compound; space group; case; functional; calculated band gap [eV]; lab value
YLuSi2O7; C2; -; HSEsol; 6.3; -
tetragonal ZrO2; -; at 8 GPa; HSE; 5.8; ZrO2 (tetragonal, P42/nmc) at ambient pressure: band gap 5.8 eV
CaNS3; R-3; on the lattice of CaNSe3; HSE06+D3(BJ)-ATM; 0.3; -
BaSrHfTiO6; F-43m; +3.6% biaxial strain in the (110) plane; LDA; 2.3; -
Mg2CdSn5O8 (magnesium cadmium tin oxide); Pm; at 2 GPa; HSEsol; 0.5; -
ZrSn3Se8 (zirconium tin selenide); P-3m1; -; HSE; 0.9; -
InGa2N3 (indium gallium nitride); I-4m2; +2% biaxial strain in the (001) plane, other dimensions held; GW (G0W0 from PBE); 1.2; -
rocksalt AlN; -; -; GGA-PBE; 4.4; AlN (phase not stated): band gap 6.2 eV (298 K, second group's measurement, ±0.1 eV, optical absorption)
CaZnAsF; P-6m2; at 6 GPa; PBE0@PBE; 2.3; -
FePtB (iron platinum boride); Fmmm; on the lattice of FeCoB; GGA-PBE; 0.0; -
GeBiInTe4; -; isolated sheet, +1% biaxial strain in its plane; PBE0; 1.4; -
Pb2ZrSnO6 (lead zirconium tin oxide); P4/mmm; -; GW (G0W0 from PBE); 2.9; -